First-principles data

formula & symmetry & case & functional & remark & result \\
\hline
cubic diamond (C) & - & point defect N_C, electrically neutral, paramagnetic with 1 unpaired e⁻ & PBEsol (partly with r2SCAN force constants) + T-matrix and Boltzmann transport & the same calculation in r2SCAN missed its lab check; leaves out scattering by the defect's spin or reorientation; from a small supercell, whose images affect the defect strongly & concentration of defects at which the phonon thermal conductivity at 300 K falls by 10% 6.2e+18 cm⁻³; concentration of defects at which the phonon thermal conductivity at 300 K falls by 50% 9.3e+19 cm⁻³ \\
InP & - & point defect Ni_i, zero net charge & HSE06 (partly with r2SCAN force constants) + T-matrix and Boltzmann transport & the same calculation in r2SCAN missed its lab check; rough, as an atom is too loosely held to be harmonic & concentration of defects at which the phonon thermal conductivity at 300 K falls by 10% 8.2e+17 cm⁻³; concentration of defects at which the phonon thermal conductivity at 300 K falls by 50% 2e+19 cm⁻³ \\
wurtzite GaN & P63mc & Br on N's site, charge +2, no free-carrier scattering, averaged over directions & r2SCAN + T-matrix and Boltzmann transport & this method missed its lab check on dopants that give free carriers; the defect's scattering is probably a little low & concentration of defects at which the phonon thermal conductivity at 300 K falls by 10% 3.7e+18 cm⁻³; concentration of defects at which the phonon thermal conductivity at 300 K falls by 50% 5.7e+19 cm⁻³ \\
AlN & - & point defect Ir_Al, q = +2, without phonon-carrier scattering, orientational average & PBEsol (partly with r2SCAN force constants) + T-matrix and Boltzmann transport & the same calculation in r2SCAN missed its lab check on dopants that give free carriers; the defect's scattering is probably a little low; from a small supercell, whose images affect the defect strongly & concentration of defects at which the phonon thermal conductivity at 300 K falls by 10% 1.3e+18 cm⁻³; concentration of defects at which the phonon thermal conductivity at 300 K falls by 50% 3e+19 cm⁻³ \\
Ge & - & point defect C_Ge, zero net charge & HSE06 (partly with r2SCAN force constants) + T-matrix and Boltzmann transport & the same calculation in r2SCAN missed its lab check & concentration of defects at which the phonon thermal conductivity at 300 K falls by 10% 3e+19 cm⁻³; concentration of defects at which the phonon thermal conductivity at 300 K falls by 50% 6.1e+20 cm⁻³ \\
MgO & - & point defect In_Mg, +1 charge state, excluding phonon scattering by free carriers & r2SCAN + T-matrix and Boltzmann transport & this method missed its lab check on dopants that give free carriers; the defect's scattering is probably a little low & concentration of defects at which the phonon thermal conductivity at 300 K falls by 10% 2.6e+19 cm⁻³; concentration of defects at which the phonon thermal conductivity at 300 K falls by 50% 4.4e+20 cm⁻³ \\
zinc-blende BP & - & point defect Si_P, -1 charge state, excluding phonon scattering by free carriers & PBEsol (partly with r2SCAN force constants) + T-matrix and Boltzmann transport & the same calculation in r2SCAN missed its lab check on dopants that give free carriers; the change in the bonds probably reaches beyond the atoms calculated & concentration of defects at which the phonon thermal conductivity at 300 K falls by 10% 1.4e+20 cm⁻³ \\
AlAs & - & point defect Se_As, +1 charge state, excluding phonon scattering by free carriers & PBEsol (partly with r2SCAN force constants) + T-matrix and Boltzmann transport & the same calculation in r2SCAN missed its lab check on dopants that give free carriers; the defect's scattering is probably a little low; the change in the bonds probably reaches beyond the atoms calculated & concentration of defects at which the phonon thermal conductivity at 300 K falls by 10% 1.2e+20 cm⁻³ \\
ZnInGaO4 & R3m & vacancy on O's site, ordered configuration, O site (1 Ga, 3 In neighbors), charge state q = 0, isotropic average & r2SCAN + T-matrix and Boltzmann transport & this method missed its lab check; the real, disordered material conducts heat much less well; a lower structure may have been missed; this charge state may not be the stable one & concentration of defects at which the phonon thermal conductivity at 300 K falls by 10% 1.9e+19 cm⁻³; concentration of defects at which the phonon thermal conductivity at 300 K falls by 50% 4.5e+20 cm⁻³ \\
3C-SiC & - & point defect Mo_Si, +2 charge state, excluding phonon scattering by free carriers & PBEsol (partly with r2SCAN force constants) + T-matrix and Boltzmann transport & the same calculation in r2SCAN missed its lab check on dopants that give free carriers; the defect's scattering is probably a little low; may not be converged in the phonon mesh; from a small supercell, whose images affect the defect strongly & concentration of defects at which the phonon thermal conductivity at 300 K falls by 10% 2.1e+18 cm⁻³; concentration of defects at which the phonon thermal conductivity at 300 K falls by 50% 4.6e+19 cm⁻³ \\
GaP & - & point defect Sb_P, zero net charge & HSE06 (partly with r2SCAN force constants) + T-matrix and Boltzmann transport & the same calculation in r2SCAN missed its lab check & concentration of defects at which the phonon thermal conductivity at 300 K falls by 10% 1.9e+18 cm⁻³; concentration of defects at which the phonon thermal conductivity at 300 K falls by 50% 4.3e+19 cm⁻³ \\
α-Ga2O3 & - & point defect Mg_Ga, q = -1, without phonon-carrier scattering, orientational average & r2SCAN + T-matrix and Boltzmann transport & this method missed its lab check on dopants that give free carriers; the defect's scattering is probably a little low & concentration of defects at which the phonon thermal conductivity at 300 K falls by 10% 3.8e+20 cm⁻³ \\
GaAs & - & point defect Si_As, -1 charge state, excluding phonon scattering by free carriers & HSE06 (partly with r2SCAN force constants) + T-matrix and Boltzmann transport & the same calculation in r2SCAN missed its lab check on dopants that give free carriers; the defect's scattering is probably a little low & concentration of defects at which the phonon thermal conductivity at 300 K falls by 10% 5.9e+19 cm⁻³; concentration of defects at which the phonon thermal conductivity at 300 K falls by 50% 9.5e+20 cm⁻³ \\
rutile SnO2 & P42/mnm & C on O's site, charge +4, C relaxed off the site, like an interstitial beside a vacancy, no free-carrier scattering, averaged over directions & r2SCAN + T-matrix and Boltzmann transport & this method missed its lab check on dopants that give free carriers; the defect's scattering is probably a little low & concentration of defects at which the phonon thermal conductivity at 300 K falls by 10% 4.1e+18 cm⁻³; concentration of defects at which the phonon thermal conductivity at 300 K falls by 50% 5.6e+19 cm⁻³ \\
α-Al2O3 & R-3c & point defect Si_i, q = +4, without phonon-carrier scattering, orientational average & HSE06 (partly with r2SCAN force constants) + T-matrix and Boltzmann transport & the same calculation in r2SCAN missed its lab check on dopants that give free carriers; the defect's scattering is probably a little low & concentration of defects at which the phonon thermal conductivity at 300 K falls by 10% 2.3e+19 cm⁻³; concentration of defects at which the phonon thermal conductivity at 300 K falls by 50% 3.7e+20 cm⁻³ \\
zinc-blende AlP & F-43m & point defect S_P, +1 charge state, excluding phonon scattering by free carriers & PBEsol (partly with r2SCAN force constants) + T-matrix and Boltzmann transport & the same calculation in r2SCAN missed its lab check on dopants that give free carriers; the defect's scattering is probably a little low & concentration of defects at which the phonon thermal conductivity at 300 K falls by 10% 2.1e+20 cm⁻³ \\
zinc-blende GeSi & F-43m & interstitial O, ordered model, neutral & r2SCAN + T-matrix and Boltzmann transport & this method missed its lab check; the real, disordered material conducts heat much less well; rough, as an atom is too loosely held to be harmonic & concentration of defects at which the phonon thermal conductivity at 300 K falls by 10% 5.7e+18 cm⁻³; concentration of defects at which the phonon thermal conductivity at 300 K falls by 50% 1e+20 cm⁻³ \\
monoclinic HfO2 & - & point defect C_Hf, uncharged, C shifted off its lattice site, akin to an interstitial next to a vacancy, mean over directions & r2SCAN + T-matrix and Boltzmann transport & this method missed its lab check; the host's anharmonic force constants fit less well than usual & concentration of defects at which the phonon thermal conductivity at 300 K falls by 10% 2.4e+19 cm⁻³; concentration of defects at which the phonon thermal conductivity at 300 K falls by 50% 3.5e+20 cm⁻³ \\
ZnO & - & point defect C_O, charge state 0, 2 unpaired spins, isotropic average & PBEsol (partly with r2SCAN force constants) + T-matrix and Boltzmann transport & the same calculation in r2SCAN missed its lab check; leaves out scattering by the defect's spin or reorientation; the change in the bonds probably reaches beyond the atoms calculated; from a small supercell, whose images affect the defect strongly & concentration of defects at which the phonon thermal conductivity at 300 K falls by 10% 4e+19 cm⁻³; concentration of defects at which the phonon thermal conductivity at 300 K falls by 50% 5.3e+20 cm⁻³ \\
InAs & - & point defect P_As, zero net charge & r2SCAN + T-matrix and Boltzmann transport & this method missed its lab check; the host's gap nearly or wholly closes in this functional & concentration of defects at which the phonon thermal conductivity at 300 K falls by 10% 1.1e+20 cm⁻³ \\
β-Si3N4 & P63/m & point defect Ti_Si, neutral defect, directionally averaged & PBEsol (partly with r2SCAN force constants) + T-matrix and Boltzmann transport & the same calculation in r2SCAN missed its lab check; this method makes the pure crystal's conductivity far too high; a defect's relative effect may be much too large & concentration of defects at which the phonon thermal conductivity at 300 K falls by 10% 8.5e+18 cm⁻³; concentration of defects at which the phonon thermal conductivity at 300 K falls by 50% 1.3e+20 cm⁻³ \\
Si & - & point defect Mo_Si, charge state 0, 2 unpaired spins & PBEsol (partly with r2SCAN force constants) + T-matrix and Boltzmann transport & the same calculation in r2SCAN missed its lab check; leaves out scattering by the defect's spin or reorientation; from a small supercell, whose images affect the defect strongly & concentration of defects at which the phonon thermal conductivity at 300 K falls by 10% 3.2e+18 cm⁻³; concentration of defects at which the phonon thermal conductivity at 300 K falls by 50% 7e+19 cm⁻³ \\
cubic In2O3 & - & point defect B_i, +3 charge state, excluding phonon scattering by free carriers & HSE06 (partly with r2SCAN force constants) + T-matrix and Boltzmann transport & the same calculation in r2SCAN missed its lab check on dopants that give free carriers; the defect's scattering is probably a little low & concentration of defects at which the phonon thermal conductivity at 300 K falls by 10% 2.5e+19 cm⁻³; concentration of defects at which the phonon thermal conductivity at 300 K falls by 50% 4.6e+20 cm⁻³ \\
AlSb & - & point defect Sn_Sb, -1 charge state, excluding phonon scattering by free carriers & PBEsol (partly with r2SCAN force constants) + T-matrix and Boltzmann transport & the same calculation in r2SCAN missed its lab check on dopants that give free carriers; the defect's scattering is probably a little low; the change in the bonds probably reaches beyond the atoms calculated & concentration of defects at which the phonon thermal conductivity at 300 K falls by 10% 8.4e+19 cm⁻³ \\
monoclinic ZrO2 & P21/c & point defect C_Zr, uncharged, C shifted off its lattice site, akin to an interstitial next to a vacancy, mean over directions & r2SCAN + T-matrix and Boltzmann transport & this method missed its lab check; the host's anharmonic force constants fit less well than usual & concentration of defects at which the phonon thermal conductivity at 300 K falls by 10% 2.9e+19 cm⁻³; concentration of defects at which the phonon thermal conductivity at 300 K falls by 50% 4.3e+20 cm⁻³ \\